DFT results

CaC2O2N2 (R3c) by r2SCAN+rVV10 => magnetization M 0.0 μ_B/atom
As2Te2S (R-3m, rhombohedral) by a fit to the RPA's screening (on r2SCAN's bands) => reciprocal screening length 1.22 Å⁻¹
Ga7AlP8 (F-43m), Cd on Al's site by the study of a defect (r2SCAN, against HSE06's band edges) => defect formation energy at mid-gap under the most favorable growth conditions 0.44 eV, defect formation energy E_f (most stable site, E_F at mid-gap, growth conditions favoring the defect) 0.44 eV
La6Sn3O2 (Cmmm, orthorhombic), (112) surface plane by DFT-r2SCAN => surface formation energy 0.7 J/m2
Mg2Zn2Te3Se (C2) by r2SCAN+rVV10 => volume per atom 29 A^3/atom
BaRu2Ge2 (Fddd, orthorhombic) by DFT-r2SCAN => bulk modulus K 104 GPa
LiYF4 (I41/a) by DD-RSH-CAM => calculated DD-RSH-CAM band gap 14.20 eV; vs measured: band gap 10.0 eV (scheelite)
alpha-Ta2C by DFT-r2SCAN => elongation of the equilibrium crystal habit 1.01, flatness of the equilibrium crystal habit 1, Wulff area fraction of the main facet family 75 %, weighted surface energy γ̄ (Wulff shape) 2.846 J/m2, 5 nm particle formation energy -0.363 eV atom⁻¹, sphericity of the equilibrium crystal shape 0.88
YCu3O4 (Pm-3n) by DFT-r2SCAN => crystal density 6.51 g/cm^3, E_hull (compound itself excluded from the hull) 69 meV/atom, cohesive energy 5.02 eV atom⁻¹, density of states at the Fermi level 0.35 per eV per atom
AgZnGaS3 (I-42d, tetragonal) by G0W0 from r2SCAN (with r2SCAN's spin-orbit coupling added) => calculated lowest direct energy gap at the G0W0 level including spin–orbit interaction 2.54 eV, calculated minimum direct gap minus fundamental gap from G0W0 with spin-orbit coupling 0.00 eV
W15MnB16 (C2, monoclinic), (100) surface plane by DFT-r2SCAN => surface formation energy 3.3 J/m2
Sr8Zr7VO24 (P-1, triclinic), (11-1) surface plane by DFT-r2SCAN => surface formation energy 1.3 J/m2